Simulation summary

Ta3VN3 (Fmm2); PET-OMat-S (machine-learned potential); mixing energy relative to V4N3 and Ta4N3 in the I4/mmm structure -12.31 meV per atom
AgYSe2 (P2_12_12_1, No. 19); optB88-vdW; theoretical VBM–CBM gap 1.34 eV